First-principles data

InGaZnO4 in the amorphous phase, O atom (neighbours Ga at 1.88 Å (which has 4 O), Ga at 1.91 Å (4 O), Zn at 2.05 Å (4 O), Zn at 2.23 Å (4 O); 2.73 Å from the defect) at an O vacancy holding two H (charge 0; as two H on metals; the missing O was bonded to 2 Ga and 1 Zn; nearest metals Ga at 1.9 Å, Zn at 2.1 Å, Ga at 2.5 Å, Ga at 3.1 Å and Zn at 3.4 Å) by HSE06 ΔSCF on r2SCAN geometries (remark: not checked against measurements; a learned potential made the glass) -> ΔBE(O 1s) relative to the O mean in the defect-free film 1.26 eV